thortveitite-type Sc2Si2O7, neutral Sc vacancy defect (v_Sc), 33-atom supercell by r²SCAN → mean outward relaxation of the nearest neighbours around the defect 0.410 Å, maximum host-atom displacement 0.738 Å
Sr2CaPbS4 (space group P2/m), neutral Pb-on-Ca antisite, 32-atom cell by HSE → mean outward relaxation of the nearest neighbours around the defect 0.076 Å, maximum host-atom displacement 0.078 Å
Sc5Ni2Sn (space group Fmmm), neutral Ni on the Sn site (Ni_Sn), 32-atom supercell by r²SCAN → mean outward relaxation of the nearest neighbours around the defect -0.087 Å, maximum host-atom displacement 0.143 Å
MnAl5 (space group P6_322), neutral Mn vacancy defect (v_Mn), 36-atom supercell by GGA-PBEsol → mean outward relaxation of the nearest neighbours around the defect 0.015 Å, maximum host-atom displacement 0.043 Å